Relaxed structures from a DFT study of these cases:
- an S vacancy with added F near the interface of h-BN on monolayer MoS2
- an S vacancy near the interface of h-BN on monolayer MoS2

They can include metastable forms and reference structures, such as a clean host or a free molecule. Learned potentials proposed many of the starting structures, and made any amorphous part.

A periodic cell (B126FMo26N126S51, charge -2, net moment 1 μB), relaxed in r2SCAN+rVV10:
330
Lattice="11.4384 0 0 0 19.8119 0 0 0 16.3476" pbc="T T T"
S 0.799 3.803 1.44
S 9.06 4.584 1.437
S 9.962 1.487 1.529
S 3.84 2.993 1.534
S 6.014 5.295 1.508
S 2.957 6.07 1.506
S 11.298 6.838 1.501
S 8.202 7.604 1.505
S 5.131 8.353 1.52
S 2.054 9.116 1.524
S 10.406 9.879 1.526
S 7.325 10.639 1.533
S 4.244 11.402 1.538
S 1.163 12.165 1.541
S 9.523 12.926 1.542
S 6.442 13.691 1.548
S 8.641 15.979 1.548
S 1.565 0.705 1.566
S 6.913 2.205 1.555
S 3.359 14.459 1.554
S 0.281 15.218 1.551
S 5.555 16.744 1.559
S 2.477 17.511 1.57
S 10.849 18.285 1.566
S 7.755 19.044 1.564
S 4.664 19.782 1.575
Mo 10.439 3.333 2.888
Mo 7.353 4.03 3.05
Mo 1.189 5.555 3.038
Mo 9.525 6.32 3.035
Mo 11.229 0.248 3.13
Mo 8.253 0.972 3.126
Mo 5.148 1.741 3.115
Mo 2.042 2.521 3.061
Mo 4.262 4.793 3.068
Mo 6.454 7.075 3.063
Mo 3.376 7.837 3.072
Mo 0.292 8.602 3.067
Mo 8.646 9.36 3.076
Mo 5.566 10.122 3.083
Mo 2.487 10.886 3.086
Mo 10.842 11.649 3.088
Mo 7.764 12.412 3.092
Mo 4.681 13.177 3.098
Mo 1.599 13.94 3.1
Mo 9.959 14.703 3.099
Mo 6.884 15.468 3.103
Mo 3.796 16.232 3.114
Mo 0.72 16.986 3.113
Mo 9.077 17.754 3.103
Mo 5.992 18.513 3.117
Mo 2.898 19.282 3.131
F 9.841 1.052 4.579
S 3.803 3.025 4.628
S 0.664 3.747 4.573
S 9.145 4.471 4.564
S 6.031 5.291 4.611
S 2.93 6.052 4.62
S 11.289 6.808 4.595
S 8.215 7.565 4.617
S 5.135 8.334 4.626
S 2.048 9.099 4.627
S 10.408 9.859 4.629
S 7.327 10.622 4.636
S 4.244 11.386 4.64
S 1.162 12.15 4.641
S 9.524 12.914 4.644
S 6.444 13.679 4.648
S 1.555 0.784 4.66
S 6.944 2.275 4.65
S 3.356 14.442 4.655
S 0.276 15.202 4.657
S 8.644 15.974 4.655
S 5.56 16.73 4.664
S 2.471 17.498 4.674
S 10.834 18.259 4.656
S 7.758 19.018 4.658
S 4.675 19.791 4.672
N 6.308 0.551 7.949
B 6.582 1.967 7.944
N 5.491 2.91 7.949
B 5.764 4.325 7.938
N 7.126 4.796 7.949
N 4.673 5.268 7.943
B 7.398 6.21 7.938
B 4.946 6.683 7.926
N 6.308 7.155 7.921
N 3.856 7.627 7.939
B 6.581 8.57 7.936
B 4.129 9.042 7.948
N 7.942 9.042 7.949
B 10.665 9.985 7.947
B 9.849 18.949 7.948
B 4.946 0.079 7.958
N 8.76 0.079 7.955
B 2.495 0.553 7.976
B 0.044 1.024 7.972
N 3.857 1.024 7.971
N 1.406 1.496 8.006
B 9.033 1.495 7.953
N 10.394 1.967 7.972
B 4.129 2.439 7.966
N 7.944 2.438 7.966
B 1.677 2.91 8.012
N 3.039 3.382 8.002
B 10.666 3.381 8.002
N 0.589 3.853 8.037
B 8.216 3.852 7.968
N 9.577 4.324 8.008
B 3.311 4.796 7.977
B 0.86 5.267 8.016
N 2.222 5.74 8.001
B 9.849 5.738 7.993
N 11.21 6.211 8.013
N 8.76 6.682 7.967
B 2.494 7.154 7.962
B 0.043 7.625 7.973
N 1.405 8.098 7.965
B 9.031 8.097 7.95
N 10.393 8.569 7.959
B 1.678 9.513 7.95
N 5.491 9.515 7.961
N 3.04 9.986 7.966
N 0.589 10.457 7.95
B 8.214 10.458 7.973
B 5.764 10.93 8.007
N 9.575 10.93 7.968
B 3.313 11.401 7.999
N 7.125 11.402 8.023
B 0.862 11.872 7.964
N 4.675 11.872 8.044
N 2.224 12.344 8.001
B 9.847 12.345 7.981
B 7.397 12.816 8.047
N 11.21 12.816 7.971
N 8.758 13.288 8.027
B 2.496 13.759 8.016
B 0.044 14.231 7.972
N 1.407 14.701 7.99
B 9.03 14.703 8.011
N 10.392 15.174 7.978
B 4.13 15.645 8.047
N 7.941 15.645 8.038
B 1.679 16.117 7.978
N 3.041 16.588 8.009
B 10.665 16.589 7.956
N 0.589 17.06 7.952
B 8.213 17.06 7.991
B 5.763 17.532 8.009
N 9.575 17.532 7.96
B 3.312 18.004 7.982
N 7.124 18.003 7.991
B 0.861 18.477 7.953
N 4.674 18.475 7.987
N 2.223 18.948 7.968
B 7.398 19.419 7.955
N 11.211 19.42 7.96
B 4.947 13.287 8.07
N 6.308 13.759 8.091
N 3.857 14.23 8.068
B 6.58 15.174 8.066
N 5.49 16.116 8.064
N 0.043 1.023 11.244
B 1.405 1.495 11.244
N 9.03 1.495 11.24
N 6.579 1.966 11.245
B 10.392 1.967 11.237
N 4.128 2.438 11.246
B 7.941 2.438 11.237
N 1.677 2.91 11.238
B 5.49 2.91 11.242
B 3.039 3.381 11.24
N 10.664 3.381 11.229
B 0.588 3.853 11.232
N 8.213 3.853 11.231
N 5.762 4.325 11.238
B 9.575 4.325 11.229
N 3.311 4.797 11.238
B 7.124 4.796 11.234
N 0.86 5.269 11.231
B 4.673 5.268 11.238
B 2.222 5.74 11.236
N 9.847 5.74 11.229
N 7.396 6.212 11.235
B 11.209 6.212 11.232
N 4.945 6.684 11.24
B 8.758 6.683 11.234
N 2.494 7.156 11.24
B 6.307 7.155 11.24
N 0.043 7.627 11.238
B 3.856 7.627 11.242
B 1.405 8.099 11.242
N 9.03 8.099 11.241
N 6.579 8.57 11.245
B 10.392 8.57 11.243
N 4.128 9.042 11.249
B 7.941 9.042 11.247
N 4.945 0.08 11.26
B 8.758 0.08 11.251
N 2.494 0.551 11.255
B 6.307 0.551 11.254
B 3.856 1.023 11.254
N 1.677 9.514 11.25
B 5.49 9.514 11.251
B 3.039 9.986 11.254
N 10.665 9.986 11.252
B 0.588 10.457 11.255
N 8.214 10.457 11.255
N 5.762 10.929 11.258
B 9.575 10.929 11.257
N 3.311 11.401 11.262
B 7.124 11.401 11.26
N 0.86 11.872 11.264
B 4.673 11.872 11.264
B 2.222 12.344 11.266
N 9.848 12.344 11.265
N 7.397 12.816 11.267
B 11.209 12.816 11.267
N 4.945 13.288 11.27
B 8.758 13.288 11.268
N 2.494 13.759 11.272
B 6.307 13.759 11.271
N 0.043 14.231 11.272
B 3.856 14.231 11.273
B 1.405 14.703 11.273
N 9.031 14.703 11.272
N 6.58 15.175 11.274
B 10.392 15.175 11.272
N 4.128 15.646 11.276
B 7.941 15.647 11.272
N 1.677 16.118 11.274
B 5.49 16.118 11.274
B 3.039 16.59 11.274
N 10.665 16.59 11.271
B 0.588 17.061 11.27
N 8.214 17.062 11.27
N 5.762 17.533 11.272
B 9.575 17.534 11.266
N 3.311 18.005 11.271
B 7.124 18.005 11.267
N 0.86 18.476 11.264
B 4.673 18.477 11.268
B 2.222 18.948 11.263
N 9.848 18.948 11.258
N 7.396 19.42 11.258
B 11.209 19.42 11.254
B 10.665 3.381 14.431
N 0.588 3.853 14.407
N 9.575 4.324 14.43
B 0.859 5.267 14.44
N 11.208 6.21 14.446
N 8.758 0.08 14.545
B 2.493 0.553 14.547
B 0.043 1.024 14.507
N 1.405 1.496 14.493
B 9.032 1.495 14.513
N 10.393 1.967 14.463
B 4.127 2.439 14.538
N 7.942 2.438 14.511
B 1.676 2.911 14.464
N 5.49 2.91 14.544
N 3.038 3.382 14.487
B 8.215 3.853 14.489
B 5.762 4.325 14.539
B 3.31 4.796 14.502
N 7.125 4.796 14.515
N 4.672 5.268 14.533
N 2.22 5.739 14.472
B 9.847 5.738 14.459
B 7.397 6.21 14.53
N 8.758 6.682 14.5
B 2.493 7.154 14.519
B 0.042 7.624 14.505
N 3.855 7.626 14.546
N 1.404 8.097 14.521
B 9.03 8.097 14.531
N 10.392 8.569 14.529
B 4.128 9.042 14.548
N 7.941 9.042 14.541
N 5.49 9.515 14.537
N 3.039 9.986 14.539
B 8.213 10.457 14.532
B 5.763 10.93 14.505
N 9.574 10.929 14.544
B 3.312 11.4 14.522
N 7.124 11.402 14.493
N 4.674 11.873 14.48
N 2.223 12.344 14.531
B 9.846 12.344 14.547
B 7.396 12.816 14.485
B 4.946 13.287 14.47
N 8.757 13.288 14.509
B 2.495 13.759 14.53
N 6.307 13.759 14.452
N 3.856 14.23 14.484
B 9.029 14.703 14.533
B 6.578 15.174 14.485
B 4.128 15.645 14.511
N 7.94 15.646 14.51
N 5.489 16.117 14.494
B 5.762 17.532 14.542
B 4.945 0.08 14.572
N 6.307 0.551 14.567
N 3.855 1.024 14.552
B 6.58 1.967 14.552
B 4.945 6.683 14.553
N 6.307 7.155 14.556
B 6.579 8.57 14.552
B 1.677 9.512 14.551
B 10.664 9.984 14.556
N 0.588 10.457 14.56
B 0.861 11.872 14.562
N 11.209 12.816 14.563
B 0.043 14.231 14.573
N 1.406 14.702 14.562
N 10.391 15.174 14.57
B 1.678 16.117 14.576
N 3.039 16.588 14.55
B 10.664 16.59 14.589
N 0.588 17.061 14.596
B 8.212 17.061 14.551
N 9.574 17.533 14.576
B 3.311 18.004 14.569
N 7.123 18.004 14.551
B 0.86 18.478 14.581
N 4.673 18.476 14.561
N 2.222 18.949 14.57
B 9.847 18.949 14.566
B 7.397 19.42 14.565
N 11.21 19.421 14.552

A periodic cell (B126FMo26N126S51, charge -2, net moment 1 μB), relaxed in r2SCAN+rVV10:
330
Lattice="11.4384 0 0 0 19.8119 0 0 0 16.3476" pbc="T T T"
S 1.558 0.839 1.436
S 10.734 18.314 1.44
S 4.6 0.082 1.518
S 9.843 1.604 1.512
S 6.783 2.354 1.535
S 3.689 3.137 1.516
S 5.877 5.418 1.536
S 8.075 7.699 1.549
S 1.045 12.269 1.549
S 9.405 13.03 1.541
S 6.326 13.803 1.545
S 3.252 14.563 1.538
S 0.174 15.304 1.517
S 8.528 16.089 1.522
S 5.469 16.872 1.54
S 2.388 17.6 1.509
S 7.658 19.188 1.543
S 0.55 3.887 1.55
S 8.98 4.638 1.553
S 2.775 6.166 1.557
S 11.156 6.93 1.561
S 4.989 8.458 1.553
S 1.916 9.219 1.558
S 10.281 9.98 1.556
S 7.198 10.745 1.552
S 4.119 11.51 1.552
Mo 11.222 0.301 2.886
Mo 1.917 2.597 3.047
Mo 0.611 17.098 3.044
Mo 2.824 19.391 3.045
Mo 8.121 1.145 3.109
Mo 5.001 1.862 3.075
Mo 10.245 3.327 3.114
Mo 7.195 4.143 3.085
Mo 4.118 4.899 3.089
Mo 1.016 5.646 3.117
Mo 9.392 6.433 3.105
Mo 6.314 7.187 3.099
Mo 3.233 7.945 3.106
Mo 0.157 8.709 3.111
Mo 8.517 9.476 3.103
Mo 5.437 10.239 3.103
Mo 2.362 11.003 3.105
Mo 10.723 11.767 3.1
Mo 7.646 12.532 3.097
Mo 4.566 13.297 3.098
Mo 1.488 14.06 3.09
Mo 9.852 14.822 3.077
Mo 6.779 15.59 3.088
Mo 3.698 16.349 3.079
Mo 8.992 17.883 3.051
Mo 5.909 18.654 3.097
S 4.556 0.093 4.634
S 1.409 0.833 4.571
F 9.497 1.911 4.571
S 6.747 2.371 4.634
S 3.659 3.112 4.621
S 0.581 3.813 4.647
S 8.949 4.643 4.641
S 5.876 5.404 4.645
S 1.043 12.284 4.649
S 9.408 13.051 4.642
S 6.33 13.813 4.645
S 3.246 14.58 4.641
S 0.166 15.349 4.629
S 8.548 16.118 4.621
S 5.459 16.868 4.638
S 2.36 17.625 4.606
S 10.739 18.464 4.566
S 7.706 19.162 4.638
S 2.792 6.155 4.652
S 11.148 6.929 4.665
S 8.068 7.699 4.656
S 4.995 8.455 4.653
S 1.919 9.222 4.658
S 10.277 9.989 4.655
S 7.2 10.752 4.652
S 4.121 11.518 4.653
B 4.984 0.05 7.933
N 8.798 0.05 7.923
N 6.346 0.521 7.924
B 9.071 1.465 7.929
B 6.619 1.937 7.931
N 7.981 2.408 7.946
N 6.346 7.125 7.949
B 1.717 16.087 7.93
N 3.079 16.558 7.949
B 10.703 16.559 7.926
N 0.627 17.031 7.913
N 9.614 17.502 7.93
B 3.35 17.974 7.934
B 0.899 18.447 7.918
N 4.712 18.446 7.944
N 2.261 18.919 7.934
B 9.887 18.919 7.918
B 7.437 19.389 7.92
N 11.249 19.39 7.934
B 2.533 0.522 7.959
B 0.083 0.994 7.956
N 3.895 0.994 7.965
N 1.444 1.466 7.997
N 10.432 1.937 7.96
B 4.166 2.409 7.977
B 1.716 2.88 8.026
N 5.528 2.88 7.957
N 3.077 3.352 8.027
B 10.704 3.35 8.004
B 8.254 3.822 7.96
B 5.801 4.295 7.955
N 9.615 4.294 8.007
B 3.349 4.766 8.013
N 7.163 4.766 7.952
B 0.898 5.236 8.045
N 4.71 5.238 7.978
N 2.26 5.709 8.039
B 9.887 5.708 8.004
B 7.436 6.181 7.951
N 11.248 6.18 8.035
B 4.983 6.653 7.961
N 8.798 6.652 7.975
B 2.532 7.123 7.999
B 0.081 7.595 7.997
N 3.894 7.596 7.978
N 1.443 8.067 7.994
B 9.069 8.068 7.973
B 6.618 8.541 7.97
N 10.431 8.54 7.982
B 4.167 9.012 7.98
N 7.98 9.013 7.983
B 1.716 9.483 7.972
N 5.529 9.485 7.996
N 3.078 9.955 7.987
B 10.703 9.955 7.974
N 0.627 10.427 7.968
B 8.252 10.428 8.01
B 5.802 10.899 8.033
N 9.613 10.9 8.003
B 3.352 11.371 8.003
B 0.899 11.842 7.968
N 2.262 12.313 7.989
B 9.885 12.315 8.003
N 11.247 12.786 7.977
N 8.796 13.258 8.043
B 2.534 13.729 7.983
B 0.082 14.201 7.955
N 3.896 14.2 8.027
N 1.444 14.671 7.95
B 9.068 14.673 8.005
B 6.618 15.144 8.039
N 10.43 15.144 7.962
B 4.168 15.615 7.994
N 7.979 15.615 8.017
N 5.529 16.086 8.016
B 8.252 17.03 7.959
B 5.801 17.502 7.963
N 7.163 17.973 7.951
N 0.626 3.822 8.057
N 7.163 11.371 8.056
N 4.713 11.842 8.05
B 7.435 12.786 8.063
B 4.985 13.257 8.055
N 6.346 13.729 8.083
N 4.984 0.045 11.233
B 8.797 0.046 11.226
N 2.533 0.517 11.227
B 6.346 0.517 11.232
N 0.082 0.989 11.223
B 3.895 0.989 11.232
B 1.444 1.46 11.228
N 9.069 1.46 11.226
N 6.618 1.932 11.236
B 10.431 1.932 11.228
N 4.167 2.404 11.239
B 7.98 2.404 11.235
N 1.716 2.876 11.236
B 5.529 2.875 11.242
B 3.078 3.347 11.243
N 10.703 3.347 11.237
B 0.626 3.819 11.242
N 8.252 3.819 11.244
B 9.614 4.29 11.246
B 10.431 15.14 11.247
N 4.167 15.612 11.249
B 7.98 15.612 11.247
N 1.716 16.084 11.241
B 5.529 16.084 11.246
B 3.078 16.555 11.241
N 10.703 16.555 11.236
B 0.627 17.027 11.234
N 8.252 17.027 11.237
N 5.801 17.499 11.239
B 9.614 17.499 11.232
N 3.35 17.97 11.234
B 7.163 17.971 11.235
N 0.899 18.442 11.226
B 4.712 18.442 11.235
B 2.261 18.914 11.228
N 9.886 18.914 11.224
N 7.435 19.386 11.23
B 11.248 19.386 11.223
N 5.801 4.291 11.252
N 3.35 4.763 11.254
B 7.163 4.762 11.253
N 0.899 5.234 11.255
B 4.712 5.234 11.258
B 2.26 5.706 11.259
N 9.886 5.706 11.258
N 7.435 6.178 11.263
B 11.248 6.177 11.261
N 4.984 6.649 11.267
B 8.797 6.649 11.264
N 2.533 7.121 11.269
B 6.346 7.121 11.268
N 0.082 7.593 11.27
B 3.895 7.593 11.27
B 1.444 8.064 11.271
N 9.069 8.064 11.271
N 6.618 8.536 11.273
B 10.431 8.536 11.272
N 4.167 9.008 11.274
B 7.98 9.008 11.273
N 1.716 9.48 11.274
B 5.529 9.48 11.274
B 3.078 9.952 11.274
N 10.703 9.951 11.274
B 0.627 10.423 11.272
N 8.252 10.423 11.273
N 5.801 10.895 11.272
B 9.614 10.895 11.271
N 3.35 11.366 11.271
B 7.163 11.367 11.27
N 0.899 11.838 11.268
B 4.712 11.838 11.269
B 2.26 12.31 11.266
N 9.886 12.31 11.266
N 7.435 12.781 11.265
B 11.248 12.782 11.263
N 4.984 13.253 11.263
B 8.797 13.254 11.261
N 2.533 13.725 11.259
B 6.346 13.725 11.26
N 0.082 14.197 11.254
B 3.895 14.197 11.257
B 1.443 14.669 11.251
N 9.069 14.669 11.252
N 6.618 15.14 11.252
N 1.443 1.456 14.436
B 1.715 2.871 14.44
N 0.626 3.814 14.428
N 6.345 13.719 14.442
B 4.983 0.041 14.537
N 8.797 0.04 14.519
B 2.532 0.513 14.49
N 6.345 0.512 14.542
B 0.082 0.985 14.462
N 3.893 0.985 14.504
B 9.07 1.456 14.504
B 6.618 1.927 14.541
N 10.431 1.927 14.451
B 4.165 2.399 14.505
N 7.98 2.398 14.517
N 5.527 2.871 14.533
N 3.076 3.343 14.462
B 10.703 3.342 14.454
B 8.253 3.813 14.527
N 9.614 4.285 14.485
B 3.348 4.757 14.502
B 0.898 5.228 14.474
N 4.71 5.229 14.545
N 2.259 5.7 14.492
B 9.886 5.699 14.52
N 11.247 6.171 14.501
B 2.531 7.114 14.546
B 8.251 10.419 14.539
B 5.801 10.89 14.515
N 9.613 10.891 14.544
B 3.351 11.361 14.542
N 7.162 11.362 14.49
N 4.712 11.833 14.493
N 2.261 12.305 14.547
B 9.884 12.306 14.532
B 7.434 12.777 14.47
B 4.984 13.248 14.474
N 8.795 13.249 14.481
B 2.533 13.72 14.534
N 3.895 14.191 14.489
N 1.443 14.663 14.549
B 9.067 14.664 14.497
B 6.617 15.134 14.466
N 10.429 15.135 14.529
B 4.167 15.606 14.504
N 7.978 15.606 14.474
B 1.716 16.079 14.549
N 5.528 16.077 14.482
N 3.078 16.549 14.529
B 10.702 16.551 14.539
N 0.626 17.022 14.547
B 8.251 17.021 14.511
B 5.8 17.493 14.52
N 9.612 17.493 14.519
B 3.349 17.965 14.534
N 7.162 17.965 14.523
B 0.898 18.438 14.526
N 4.711 18.437 14.531
N 2.26 18.91 14.516
B 9.886 18.909 14.519
B 7.435 19.38 14.54
N 11.248 19.381 14.496
B 5.8 4.285 14.553
N 7.163 4.756 14.559
B 7.435 6.171 14.579
B 4.983 6.643 14.576
N 8.797 6.643 14.562
N 6.345 7.116 14.591
B 0.081 7.586 14.55
N 3.893 7.587 14.569
N 1.442 8.058 14.558
B 9.069 8.059 14.574
B 6.618 8.531 14.578
N 10.43 8.53 14.569
B 4.167 9.003 14.572
N 7.979 9.004 14.567
B 1.715 9.474 14.58
N 5.529 9.475 14.555
N 3.078 9.946 14.566
B 10.702 9.946 14.576
N 0.626 10.418 14.581
B 0.898 11.834 14.571
N 11.247 12.777 14.552
B 0.081 14.192 14.551

A periodic cell (B126FMo26N126S51, charge -2, net moment 1 μB), relaxed in r2SCAN+rVV10:
330
Lattice="11.4384 0 0 0 19.8119 0 0 0 16.3476" pbc="T T T"
S 4.593 0.121 1.534
S 1.543 0.879 1.479
S 9.867 1.647 1.529
S 6.797 2.381 1.536
S 3.724 3.167 1.522
S 0.659 3.953 1.475
S 8.958 4.725 1.476
S 5.905 5.454 1.525
S 2.832 6.223 1.526
S 11.182 6.984 1.529
S 8.096 7.75 1.528
S 5.021 8.504 1.538
S 1.943 9.266 1.54
S 10.3 10.027 1.541
S 7.22 10.79 1.544
S 4.139 11.553 1.546
S 1.061 12.314 1.545
S 9.421 13.076 1.542
S 6.34 13.842 1.546
S 3.26 14.604 1.543
S 0.182 15.354 1.533
S 8.538 16.13 1.537
S 5.465 16.898 1.543
S 2.384 17.646 1.533
S 10.738 18.373 1.482
S 7.657 19.203 1.543
Mo 11.22 0.339 2.973
Mo 10.316 3.478 2.967
Mo 8.113 1.145 3.107
Mo 5.03 1.897 3.088
Mo 1.944 2.66 3.057
Mo 7.228 4.176 3.072
Mo 4.149 4.946 3.078
Mo 1.069 5.701 3.068
Mo 9.411 6.468 3.067
Mo 6.343 7.228 3.083
Mo 3.264 7.991 3.089
Mo 0.182 8.754 3.087
Mo 8.54 9.515 3.091
Mo 5.46 10.278 3.094
Mo 2.381 11.042 3.095
Mo 10.74 11.806 3.094
Mo 7.662 12.57 3.095
Mo 4.579 13.335 3.097
Mo 1.5 14.097 3.094
Mo 9.861 14.86 3.089
Mo 6.784 15.624 3.094
Mo 3.7 16.385 3.09
Mo 0.612 17.14 3.072
Mo 8.982 17.918 3.079
Mo 5.904 18.676 3.098
Mo 2.823 19.434 3.074
F 9.6 1.571 4.503
S 4.571 0.128 4.644
S 1.45 0.897 4.603
S 6.791 2.413 4.64
S 3.695 3.167 4.624
S 0.587 3.892 4.599
S 9.004 4.649 4.604
S 5.91 5.445 4.629
S 2.82 6.205 4.634
S 11.177 6.963 4.622
S 8.102 7.728 4.636
S 5.024 8.493 4.64
S 1.94 9.258 4.642
S 10.302 10.02 4.642
S 7.222 10.784 4.645
S 4.139 11.55 4.646
S 1.06 12.315 4.645
S 9.423 13.081 4.644
S 6.342 13.844 4.647
S 3.257 14.61 4.646
S 0.179 15.375 4.641
S 8.548 16.142 4.637
S 5.46 16.895 4.645
S 2.369 17.66 4.628
S 10.738 18.463 4.61
S 7.672 19.182 4.644
B 4.981 0.034 7.944
N 8.796 0.033 7.934
N 6.344 0.505 7.932
B 9.069 1.449 7.932
B 6.617 1.921 7.932
N 7.979 2.392 7.943
B 8.251 3.806 7.949
B 5.798 4.279 7.942
N 7.161 4.75 7.937
B 7.433 6.165 7.933
B 4.981 6.637 7.943
N 6.343 7.109 7.933
B 1.714 16.071 7.942
B 10.7 16.543 7.939
N 0.624 17.015 7.929
N 9.611 17.486 7.944
B 3.348 17.959 7.949
B 0.897 18.431 7.939
B 9.885 18.903 7.933
B 7.434 19.373 7.93
B 2.53 0.507 7.975
B 0.08 0.978 7.968
N 3.892 0.978 7.976
N 1.441 1.449 8.01
N 10.43 1.92 7.96
B 4.164 2.393 7.978
B 1.713 2.864 8.023
N 5.526 2.864 7.953
N 3.074 3.336 8.021
B 10.702 3.335 7.993
N 0.624 3.807 8.041
N 9.612 4.278 7.991
B 3.346 4.75 7.995
B 0.896 5.221 8.02
N 4.708 5.222 7.96
N 2.257 5.693 8.014
B 9.884 5.692 7.98
N 11.245 6.164 8.006
N 8.795 6.636 7.955
B 2.53 7.107 7.975
B 0.079 7.579 7.971
N 3.891 7.581 7.959
N 1.44 8.052 7.97
B 9.066 8.052 7.954
B 6.616 8.525 7.957
N 10.428 8.524 7.962
B 4.165 8.996 7.967
N 7.977 8.997 7.971
B 1.714 9.467 7.956
N 5.527 9.469 7.988
N 3.076 9.94 7.976
B 10.7 9.939 7.96
N 0.624 10.411 7.957
B 8.249 10.412 8.002
B 5.799 10.883 8.029
N 9.611 10.884 7.995
B 3.349 11.354 7.999
B 0.896 11.826 7.963
N 4.71 11.826 8.049
N 2.259 12.297 7.988
B 9.883 12.299 8
N 11.245 12.77 7.976
N 8.793 13.242 8.045
B 2.531 13.713 7.987
B 0.079 14.185 7.96
N 3.893 14.184 8.03
N 1.442 14.655 7.957
B 9.066 14.656 8.01
B 6.615 15.127 8.044
N 10.427 15.128 7.969
B 4.165 15.599 8.001
N 7.976 15.599 8.024
N 5.526 16.07 8.021
N 3.076 16.542 7.961
B 8.249 17.014 7.969
B 5.798 17.486 7.971
N 7.16 17.957 7.96
N 4.709 18.43 7.955
N 2.259 18.903 7.954
N 11.247 19.374 7.953
N 7.16 11.355 8.053
B 7.432 12.77 8.063
B 4.982 13.241 8.056
N 6.343 13.713 8.085
N 4.98 0.032 11.242
B 8.792 0.033 11.233
N 2.529 0.504 11.236
B 6.341 0.504 11.239
N 0.077 0.976 11.228
B 3.89 0.976 11.238
B 1.439 1.448 11.231
N 9.065 1.448 11.228
N 6.614 1.919 11.236
B 10.426 1.919 11.227
N 4.163 2.391 11.238
B 7.975 2.391 11.232
N 1.712 2.863 11.232
B 5.524 2.862 11.238
B 3.073 3.334 11.237
N 10.699 3.334 11.228
B 0.622 3.806 11.232
N 8.247 3.806 11.233
N 5.797 4.278 11.241
B 9.609 4.278 11.233
N 3.346 4.75 11.242
B 7.158 4.749 11.24
N 0.895 5.221 11.239
B 4.707 5.221 11.245
B 2.256 5.693 11.244
N 9.882 5.693 11.24
N 7.431 6.165 11.245
B 11.244 6.165 11.242
B 8.793 6.636 11.246
N 10.699 16.543 11.249
B 0.622 17.014 11.247
N 8.248 17.015 11.249
B 9.61 17.486 11.245
N 3.346 17.957 11.247
B 7.159 17.958 11.246
N 0.895 18.429 11.24
B 4.708 18.429 11.246
B 2.256 18.901 11.241
N 9.882 18.901 11.236
N 7.431 19.373 11.239
B 11.243 19.373 11.234
N 4.98 6.636 11.25
N 2.529 7.109 11.251
B 6.341 7.108 11.251
N 0.078 7.58 11.251
B 3.89 7.58 11.254
B 1.439 8.052 11.254
N 9.065 8.052 11.253
N 6.614 8.523 11.257
B 10.427 8.523 11.255
N 4.163 8.995 11.259
B 7.976 8.995 11.257
N 1.712 9.467 11.259
B 5.524 9.467 11.26
B 3.073 9.939 11.261
N 10.699 9.938 11.26
B 0.622 10.41 11.261
N 8.248 10.41 11.261
N 5.797 10.882 11.263
B 9.61 10.882 11.262
N 3.345 11.354 11.264
B 7.159 11.354 11.263
N 0.894 11.825 11.263
B 4.707 11.825 11.264
B 2.256 12.297 11.263
N 9.882 12.297 11.263
N 7.431 12.769 11.264
B 11.244 12.769 11.262
N 4.98 13.241 11.264
B 8.793 13.241 11.262
N 2.528 13.712 11.262
B 6.342 13.712 11.262
N 0.077 14.184 11.259
B 3.89 14.184 11.261
B 1.439 14.656 11.259
N 9.065 14.656 11.259
N 6.614 15.128 11.259
B 10.427 15.127 11.256
N 4.162 15.599 11.258
B 7.976 15.599 11.256
N 1.712 16.071 11.254
B 5.524 16.071 11.256
B 3.073 16.543 11.253
N 5.797 17.486 11.251
N 1.436 1.447 14.443
B 1.708 2.862 14.436
B 10.696 3.333 14.441
N 0.619 3.805 14.411
N 6.338 13.711 14.445
B 4.976 0.032 14.547
N 8.79 0.031 14.527
B 2.525 0.504 14.5
N 6.338 0.503 14.55
B 0.075 0.975 14.469
N 3.887 0.976 14.511
B 9.063 1.447 14.505
B 6.611 1.918 14.543
N 10.424 1.918 14.451
B 4.158 2.391 14.507
N 7.974 2.389 14.515
N 5.521 2.862 14.531
N 3.069 3.334 14.46
B 8.246 3.804 14.514
B 5.793 4.276 14.543
N 9.607 4.276 14.467
B 3.341 4.748 14.495
N 7.156 4.747 14.542
B 0.891 5.218 14.458
N 4.703 5.22 14.535
N 2.252 5.691 14.48
B 9.879 5.69 14.5
N 11.24 6.162 14.483
N 8.79 6.634 14.539
B 2.525 7.105 14.533
B 0.074 7.577 14.534
N 1.436 8.049 14.543
N 7.973 8.995 14.543
N 5.522 9.466 14.532
N 3.071 9.937 14.549
B 8.244 10.41 14.52
B 5.794 10.881 14.498
N 9.606 10.882 14.53
B 3.344 11.352 14.53
N 7.156 11.353 14.475
N 4.705 11.824 14.482
N 2.254 12.295 14.542
B 9.878 12.296 14.527
B 7.427 12.768 14.466
B 4.977 13.239 14.473
N 8.789 13.239 14.482
B 2.527 13.71 14.539
N 3.888 14.181 14.496
B 9.061 14.654 14.508
B 6.61 15.125 14.478
N 10.422 15.126 14.544
B 4.16 15.597 14.517
N 7.971 15.597 14.49
N 5.521 16.068 14.497
N 3.071 16.54 14.547
B 8.244 17.012 14.529
B 5.793 17.484 14.535
N 9.606 17.484 14.539
B 3.342 17.957 14.55
N 7.155 17.955 14.538
B 0.892 18.429 14.542
N 4.704 18.428 14.545
N 2.253 18.901 14.53
B 9.879 18.9 14.533
N 11.241 19.372 14.508
B 7.428 6.162 14.558
B 4.976 6.634 14.56
N 6.338 7.107 14.571
N 3.887 7.578 14.553
B 9.062 8.05 14.552
B 6.611 8.522 14.556
N 10.423 8.521 14.551
B 4.16 8.993 14.552
B 1.709 9.464 14.565
B 10.695 9.937 14.561
N 0.619 10.409 14.568
B 0.892 11.824 14.564
N 11.24 12.768 14.551
B 0.074 14.183 14.56
N 1.437 14.653 14.561
B 1.709 16.069 14.566
B 10.695 16.541 14.557
N 0.619 17.013 14.566
B 7.428 19.371 14.55
